Simulation summary

Within DFT (PBEsol), HfVO4 (Cmmm) (1 + 1 superlattice) is found to have an average bond length from Hf to its 6 closest atoms of 2.072 Å. Within r2SCAN meta-GGA, Hf2CN (C2/m) is found to have an average bond length from Hf to its 6 closest atoms of 2.293 Å. HfZrS2SeTe (Cm) (1 + 1 superlattice) was studied in r2SCAN+D3(BJ), where its average bond length from Hf to its 6 closest atoms equals 2.585 Å and its average bond length from Zr to its 6 closest atoms equals 2.747 Å. Within DFT (PBEsol), HfZrO4 (Pmma) (2 + 2 superlattice) is found to have an average bond length from Hf to its 6 closest atoms of 2.073 Å. HfZrTi2O8 (P2) (1 + 1 superlattice) was studied in DFT (PBEsol), where its average bond length from Hf to its 6 closest atoms equals 2.070 Å and its average bond length from Zr to its 6 closest atoms equals 2.092 Å.